Simulation summary

## YPt3P (space group Pm), neutral Pt vacancy (12-fold site), 30-atom cell, from the pure elements
PET-OMAD-S (machine-learned potential) results
ΔE_f: 1.64 eV

## FeSb2O6 (100) surface (space group P42/mnm, No. 136), 7.0 Å thick film
r²SCAN results
density of states within about 0.2 eV of the Fermi energy: 0.171 states/eV per atom

## Ga5AlN6 (space group Pm), neutral Ga vacancy (site 5 of 5), 24-atom cell
AM05 results
remark: doubtful: the moment doesn't fit the electron count, so bands are partly filled on this k-mesh
cell spin magnetic moment: 1.784 μB
largest local magnetic moment (spin contribution): 0.418 μB

## TiSi3C4 (space group P3m1)
MACE-MPA-0 (machine-learned potential) results
C44: 57.58 GPa
Poisson's ratio from the Hill-averaged bulk and shear moduli: 0.295

## trirutile LiNbWO6 (100) surface, 9.4 Å thick film
GGA-PBEsol results
mean NN distance: 1.839 Å
height difference between the highest and lowest nuclei in the film: 9.329 Å
smallest interatomic separation: 1.755 Å

## Cs2PtI2Br2 (space group Pmm2, No. 25)
GGA-PBEsol results
bulk elastic modulus: 9 GPa

## ordered Ta1.75Nb0.25N (space group P3m1, No. 156)
BEEF-vdW results
density of states within about 0.4 eV of the Fermi energy: 0.432 states/eV per atom

## Ge3Sb2Se2Te4 (space group Cm, No. 8)
LDA results
calculated HOMO-LUMO gap: 0.000 eV

## Heusler ScPd2In (space group Fm-3m), (110) surface, 6.9 Å film
GGA-PBEsol results
work function φ: 4.20 eV

## Co8Ni (space group I4/mmm, No. 139), Ni(Co)[0] (next to 10 Co and 2 Ni), 27 atoms per supercell
HSE results
remark: doubtful: the cells may be in different spin or electronic states, so their differences needn't come from the stated change
density of states within about 0.4 eV of the Fermi energy: 0.260 states/eV per atom
degree of spin polarisation around E_F: -36.54 %
cell spin magnetic moment: 47.12 μB
largest local magnetic moment (spin contribution): 2.100 μB

## NaC2O2 (space group P21/c, No. 14), Ca(Na), site fraction 1/8
r²SCAN results
substitution energy E_sub: -0.77 eV

## Ni7Al (100) surface (space group I4/mmm, No. 139), 3.5 Å thick film
GGA-PBEsol results
density of states within about 0.2 eV of the Fermi energy: 1.486 states/eV per atom
degree of spin polarisation around E_F: -68.07 %
largest local magnetic moment (spin contribution): 0.711 μB

## MnAl10Au2 (space group C2/m, No. 12), well-separated dopants
r²SCAN results
remark: doubtful: the cells may be in different spin or electronic states, so their differences needn't come from the stated change
pair binding energy (negative = bound): -0.305 eV

## Mo2PtC (10-10) surface (space group P-3m1, No. 164), 5.0 Å thick film
r²SCAN results
surface energy σ: 2.21 J/m²

## 24R-SiC (space group R3m), Re substituting for Si (site 6 of 8), 12.5% Re
r2SCAN+D3(BJ) results
remark: doubtful: the moment doesn't fit the electron count, so bands are partly filled on this k-mesh
cell spin magnetic moment: 0.816 μB
largest local magnetic moment (spin contribution): 0.308 μB

## Mg4NiZn (space group Fmmm, No. 69), Sn(Zn), site fraction 1/4
HISS results
density of states within about 0.4 eV of the Fermi energy: 0.288 states/eV per atom